1. NbRuPtCu [P4mm, #99]: PBE theoretical bandgap energy 0.00 eV
2. CdMg2N2 [P-3m1]: GW (G₀W₀@PBE) theoretical bandgap energy 0.98 eV